Compound	Symmetry	Case	Method	Intraband plasma frequency [eV]
yttrium copper oxide (Y2CuO2)	I4/mmm, no. 139	wavelength: 555, thickness: 200	PBEsol, from the optical spectrum	3.75
BaPd2Pb2	P4/nmm	wavelength: 532, thickness: 10	PBEsol, from the optical spectrum	4.25